DFT results

[MGGAC] tetragonal Cs2CrClBr5 (space group I4mm), ferromagnetic (110) planes stacked antiferromagnetically: net magnetization = 0.01 μB/atom
[optB88-vdW] LaIrSbO6 (space group P-31m): net magnetization = 0.11 μB/atom
[HSE] orthorhombic EuCoRh4P2 (space group Immm): net magnetization = 0.93 μB/atom
[optPBE-vdW] GeMnSe4 (space group C2/m): net magnetization = 0.44 μB/atom
[r²SCAN] Magnéli phase V8O15, +2.25% axial strain along [010] at fixed cross-section: net magnetization = 0.43 μB/atom
[HSE] cubic VCo2Si (space group Fm-3m): net magnetization = 0.75 μB/atom
[r²SCAN] Lu2Os2O7 pyrochlore: net magnetization = 0.36 μB/atom
[GGA-PBEsol] orthorhombic MnCu2Pt2Pd4 (space group Imm2): net magnetization = 0.48 μB/atom